hexagonal La2O3 in P-3m1, Zr on La's site, charge 0, spin 1/2, about Cs symmetry, nucleus: La with 7 O at 2.37 to 2.95 Å, 3.57 Å from the atom with the most spin, mean of 2 alike by DD-PBE0 on HSE06 geometries (remark: hardly checked against measurements for such a metal; this charge is never the stable one; the isotropic part lacks core polarization) → isotropic hyperfine constant a_iso of ¹³⁹La -9.70 MHz, axial component T of the ¹³⁹La A-tensor (A∥ = a_iso + 2T) 4.80 MHz
complex of Al(CH3)ClF with SiF3CH3 formed when Al(CH3)2Cl and SiF4 exchange ligands in the gas phase, singlet state by PW6B95-D3(BJ)//ωB97X-D3(BJ) (remark: not checked against measurements) → relative enthalpy at 298 K (vs. separated reactants) -110.7 kJ mol⁻¹
Q³ α-cristobalite SiO2(101) surface (4.9 SiOH nm⁻²), band of the Si-O stretch of OH bonded to Si (mixed with the bend of OH bonded to Si; motion of the slab's own bonds; the higher in wavenumber of 2 such; 3 modes per cell) at the reacting site after the step O-H* + HfCp2Me2 → O-Hf(C5H5)2Me* + CH4, A_cell = 1.6 nm² by r2SCAN+rVV10 (remark: such values missed their lab check in r2SCAN+rVV10; the product may have lower forms) → mean harmonic wavenumber weighted by IR intensity 977 cm^-1
intermediate in the aqueous cleavage of the Si-C bond of Si(OH)F2-CH3 (a cluster model of a low-k organosilicate) by OH⁻ with N(CH3)4⁺, 3 further explicit waters, etchant at 1 mol/L, its parts already together, associative path; at this point: adduct by B3LYP-D4/C-PCM → interatomic distance r(Si-C) for the bond to the departing group 1.872 Å
a-InGaZnO (In:Ga:Zn = 3:2:1), Ga atom (bonded to 4 O; 2.74 Å from the defect) at interstitial H (charge +1; as a hydroxyl; nearest metals In at 2.6 Å, In at 2.6 Å, Ga at 2.6 Å, Ga at 2.7 Å and In at 3.0 Å) by LAK on r2SCAN geometries (remark: such values missed their lab check; a learned potential made the glass) → ⁷¹Ga quadrupole coupling constant (C_Q) 8.8 MHz
c-Si, Bi_Si–Si_i complex, M_tot = 1 μ_B at q = +2, M_tot = 0 μ_B at q = +1, metastable state at q = +1 by DD-r2SCAN (remark: one charge is never the lowest (negative U); it has rearranged away from the named sites; the pair isn't bound at some charges) → configuration coordinate displacement ΔQ for the +2/+1 transition 2.89 amu^½ Å, largest atom displacement on changing charge state, +2/+1 0.50 Å
MgZnO2 in No. 26, Ag_i center, ordered structure, atoms exchanged with the bulk elements by HSE06 (remark: a lower state may be missing; not checked against measurements) → defect formation energy at mid-gap 3.47 eV, lowest-formation-energy charge state at midgap 1 e, charge-state +2 formation energy (EF at the VB maximum) 1.20 eV, charge-state +1 formation energy (EF at the VB maximum) 1.54 eV
perovskite cell of 8 SrTiO3 units with co-substitution of 1 Sr by Na and 1 Ti by Ta, one SQS supercell relaxed to zero stress, Cm symmetry by r2SCAN+rVV10 (remark: not checked against measurements) → effective coordination number (ECN) of sodium 10.3, maximum displacement d_max of Na from its ideal site 0.19 Å, average Ti–ligand bond length 1.947 Å, shortest nearest-neighbour bond length at Ti sites 1.866 Å, effective coordination number (ECN) of titanium 5.8, maximum displacement d_max of Ti from its ideal site 0.12 Å
a-InGaZnO (In:Ga:Zn = 3:1:1), O atom (bonded to 2 In, 1 Ga and 1 Zn; 3.19 Å from the defect) at interstitial H (charge -1; as H on metal; nearest metals In at 1.8 Å, In at 2.0 Å, Ga at 3.2 Å, Zn at 3.3 Å and Ga at 3.5 Å) by r2SCAN (remark: such values missed their lab check; a learned potential made the glass; usually not the lowest form at this charge) → C_Q(¹⁷O) -2.51 MHz, η (EFG) 0.72
Re in No. 194, freestanding 0.46-nm-diameter nanowire oriented along the [0001] direction, periodic cell containing 5 atoms by RPBE on rescaled r2SCAN geometries (remark: this method missed its lab check on elements' work functions; the relaxation wasn't fully converged) → workfunction ϕ 4.05 eV
reaction 11/3 AlH3(N(CH3)3)(g) + 1/2 [NiCl2]2(g) → NiAl3(s) + 2/3 AlCl3(g) + 11/3 N(CH3)3(g) + 11/2 H2(g) by rev-vdW-DF2 (remark: this method missed its lab check, putting depositions too far uphill) → electronic contribution to the reaction energy -4.49 eV, Gibbs reaction energy at 200 °C, all gases at 1 bar each -7.72 eV, Gibbs reaction energy at 300 °C, all gases at 1 bar each -8.34 eV, Gibbs reaction energy at 400 °C, all gases at 1 bar each -8.97 eV
F-covered AlN(0001) having three F atoms for each four uppermost Al, reaction Al* + F* + C2H6(g) → Al(C2H5)* + HF(g) at a top Al atom (originally bonded to 3 N and 3 F), A = 1.33 nm² per surface cell by HSE06-D3(BJ)//r2SCAN+rVV10 (remark: not checked against measurements; the polar slab has an unscreened field) → reaction energy of the ligand uptake step 1.47 eV
N(CH3)2 adsorbate on gamma-TiAl(110) (Al termination) precovered with C at 8.8 nm⁻², lateral cell area: 1.37 nm² by optB88-vdW//rev-vdW-DF2 (remark: the same calculation in rev-vdW-DF2 missed its lab check on clean surfaces; the surface itself rearranges; the layer rearranges into a lower form than its reference; an adsorbed state may be short-lived; may include a further rebuilding of the surface; the layer is metastable) → formation energy w.r.t. CH4(g) + NH3(g) + H2(g) -0.17 eV, weakening of adsorption relative to the clean surface (positive if weaker) -0.98 eV
gaseous Fe(CO)4(PMe3), name: tetracarbonyl(trimethylphosphine)iron by G0W0@ωB97X-D3(BJ)//ωB97X-D3(BJ) (remark: not checked against measurements) → binding energy of occupied level 7, counted from the highest, with levels of like energy grouped 14.4 eV, binding energy of occupied level 8, counted from the highest, with levels of like energy grouped 14.6 eV, binding energy of occupied level 9, counted from the highest, with levels of like energy grouped 14.9 eV, binding energy of occupied level 10, counted from the highest, with levels of like energy grouped 14.9 eV, binding energy of occupied level 11, counted from the highest, with levels of like energy grouped 15.1 eV, binding energy of occupied level 12, counted from the highest, with levels of like energy grouped 15.6 eV
gaseous Ge(O)H, name: hydridooxogermanium by binary-encounter-Bethe (BEB) theory on G0W0 levels//ωB97X-D3(BJ) (remark: not checked against measurements) → total electron-impact ionization cross section Q_ion(70 eV) 5.63 Å², total electron-impact ionization cross section Q_ion(100 eV) 5.44 Å², total electron-impact ionization cross section Q_ion(200 eV) 4.29 Å², total electron-impact ionization cross section Q_ion(500 eV) 2.51 Å², total electron-impact ionization cross section Q_ion(1000 eV) 1.52 Å²
otherwise H-covered diamond(111), reaction PH2* → PH* + H* (decomposition of an adsorbed fragment; the group's H moves to a surface C atom that is two bonds from its site) at two neighbouring top atoms (C-PH2 and bare C), 0.88 nm² cell by transition-state theory on r2SCAN+rVV10 (remark: this method missed its lab check on barriers) → common logarithm of the barrier-crossing rate coefficient in s⁻¹ at 700 °C 11.4, common logarithm of the barrier-crossing rate coefficient in s⁻¹ at 900 °C 11.7, common logarithm of the barrier-crossing rate coefficient in s⁻¹ at 1100 °C 11.9
oxygen interstitial near the interface between orthorhombic HfO2(100) and amorphous SiO2, 5.6 Å into the orthorhombic HfO2 from interface 2, bonded to 3 Hf + 1 O at charge 0, bonded to 3 Hf at charge -2 by HSE06 (remark: one site in one model; a metastable level; this method missed its lab check) → (-1/-2) charge transition level above the VBM of amorphous SiO2 2.22 eV, depth of the (-1/-2) defect level below the conduction band edge of amorphous SiO2 5.25 eV
amorphous In-Ga oxide (In:Ga = 1:5), Ga atom (bonded to 5 O at 1.89 to 1.98 Å), defect-free, quenched sample 4 by LAK on r2SCAN geometries (remark: such values missed their lab check; a learned potential made the glass) → ⁷¹Ga quadrupole coupling constant (C_Q) 26.4 MHz
CH3OH* → CH3* + OH* step on chd-precovered Ru(0001) (1.9 chd nm⁻²), 1.59 nm² cell, chd: 1,3-cyclohexadiene by rev-vdW-DF2 (remark: not checked against measurements) → reaction energy for separately adsorbed reactants and products -0.89 eV
Ge-O bond breaking by H3PO4(aq) in GeO2 modeled as a Ge(OH)3-OGe(OH)3 cluster, microsolvated by 4 extra waters, 1 mol/L etchant, associative route by LC-ωPBE-D3(BJ)/SMD//B3LYP-D4 (remark: this method missed its lab check; the change with temperature is unreliable) → decadic logarithm of the Eyring–Polanyi rate per bond in s⁻¹ at 80 °C with etchant at 1 mol dm⁻³ 5.5, decadic logarithm of the Eyring–Polanyi rate per bond in s⁻¹ at 160 °C with etchant at 1 mol dm⁻³ 4.5
amorphous In-Ga oxide (In:Ga = 2:1), O atom (bonded to 3 In and 1 Ga; 2.69 Å from the defect) at an O vacancy holding two H (charge +2; as one H on metal and a hydroxyl; the missing O was bonded to 1 In and 2 Ga; nearest metals Ga at 1.8 Å, Ga at 2.0 Å, In at 2.6 Å, In at 3.3 Å and In at 3.3 Å) by r2SCAN (remark: such values missed their lab check; a learned potential made the glass; includes a lasting rearrangement of the glass) → C_Q(¹⁷O) -1.71 MHz, η (EFG) 0.49
amorphous Ga-Zn oxide (Ga:Zn = 1:5), O atom (bonded to 5 Zn at 2.00 to 2.31 Å), defect-free, quenched sample 5 by LAK on r2SCAN geometries (remark: such values missed their lab check; a learned potential made the glass) → C_Q(¹⁷O) 4.33 MHz
interstitial hydrogen near the interface between amorphous Y2O3 and the underlying amorphous SiO2, d = 2.0 Å from interface 1 into a-SiO2, bonding: 1 O (q = +1), 1 Si (q = -1), EF = VBM of a-Y2O3, reference: molecular H2 by HSE06 (remark: one site in one model; includes a wider rearrangement of the stack; the H stays a proton, with its electrons on the stack's own atoms; not checked against measurements) → E^f (q = 0) 1.80 eV
amorphous In-Ga-Zn oxide (In:Ga:Zn = 1:4:1), O atom (bonded to 1 In, 1 Ga and 1 Zn; 3.48 Å from the defect) at an O vacancy (charge 0; the missing O was bonded to 1 In, 1 Ga and 1 Zn; nearest metals In at 2.3 Å, Zn at 2.3 Å, Ga at 2.6 Å, Ga at 2.6 Å and Zn at 3.2 Å) by r2SCAN (remark: such values missed their lab check; a learned potential made the glass; it may ionize in a larger cell; includes a lasting rearrangement of the glass) → C_Q(¹⁷O) 4.25 MHz, η (EFG) 0.63
W in No. 229, substitutional S on the W site at the 1/2⟨111⟩ 71° mixed dislocation, Burgers vector b = 1/2⟨111⟩, ξ = ⟨111⟩, glide on (110), linear defect density of 1 per 8.2 Å by PBEsol → distance between S and its closest neighboring atom in the bulk 2.48 Å, Löwdin atomic charge on S (bulk) 0.04 e
first intermediate of Si-Si bond rupture in the silicon model cluster Si(OH)3-SiH2SiH3 by F⁻ in water, 3 further explicit waters, etchant at 1 mol/L, associative path; at this point: adduct by ωB97M-V/SMD//B3LYP-D4 → Wiberg bond order (WBO) of the silicon–silicon bond to the leaving group 0.84, intrinsic atomic orbital (IAO) charge on the Si center 1.58 e, IAO partial charge of the leaving silicon atom 0.07 e, new-bond Si–F Wiberg index 0.44
RuCp2 adsorbed on bare anatase TiO2(001), molecularly adsorbed at 0.78 per nm² by r2SCAN+rVV10 (remark: the real surface's reconstruction is left out; the surface is metastable, as it has a lower form; a bond of the surface opens) → shortest bond from adsorbate C to surface Ti 2.47 Å, largest Δd(C-C) on adsorption 0.030 Å, largest change in ruthenium-carbon bond length on adsorption -0.028 Å
non-crystalline Ga-Zn oxide of metal composition Ga:Zn = 1:2, O atom (bonded to 1 Ga and 3 Zn at 1.88 to 2.17 Å), defect-free, melt-quenched sample 3 by r2SCAN with semicore states (remark: such values missed their lab check; a learned potential made the glass) → C_Q(¹⁷O) 4.88 MHz
fluorinated monoclinic HfO2(001), with 7.6 bridging F per nm², surface Hf atom (bonded to 4 O and 2 F, and to F of the adsorbate; 0.9 Å below the adsorbate-free surface's top heavy atom) beside intact adsorbed MoF6, coverage 0.95 per nm² by PBEsol ΔSCF on r2SCAN+rVV10 geometries (remark: its lab check passed, but had no case like this; one of several forms of this termination; the surface is metastable, as it has a lower form; partly dissociated, with a bond stretched by over 18%; its calibration, in a metal, may not carry over; at best metastable, as a reacted form is lower; less sure for a transition metal in a compound) → Hf 4f7/2 binding energy (referenced to the vacuum level of the adsorbate-free surface, calibrated to one measured line) 22.42 eV
(P, N) co-doped rutile TiO2 with 1 P replacing Ti and 1 N replacing O in 16 formula units, stress-free Cm structure, most stable atomic arrangement found by r2SCAN+rVV10 (remark: not checked against measurements; the rutile cell is partly reconstructed; the rutile cell can't hold a distortion that may lower it) → fractional contribution of oxygen to the valence band edge 0.83, fractional contribution of nitrogen to the valence band edge 0.12, fractional contribution of titanium to the valence band edge 0.05, Ti weight at the conduction band minimum (CBM) 0.94, O weight at the conduction band minimum (CBM) 0.06
the transition state for diffusion of F into the Ni-terminated δ-Ni2Si(100) surface, axes b < a < c, 1.9 F atoms/nm², between its most stable site on the surface and that up to 2.15 Å deep by rev-vdW-DF2 (remark: rough, as the saddle is mainly a motion of other atoms; the saddle leads to a state with a displaced host atom) → lower frequency of the two F modes orthogonal to the reaction coordinate in a rigid host 188 cm^-1, F vib. freq. (fixed host, higher of 2 modes ⊥ to path) 302 cm^-1
m-ZrO2, N_O center, 3-fold Zr-coordinated O site, mean distance 2.09 Å, total magnetic moment 0 μB for q = +3 and 1 μB for q = +2, metastable configuration for q = +2 by DD-r2SCAN (remark: one charge is never the lowest (negative U); the spin is unsure) → (+3/+2) level relative to the valence band maximum 1.83 eV, (+3/+2) level's depth below the conduction band minimum 4.18 eV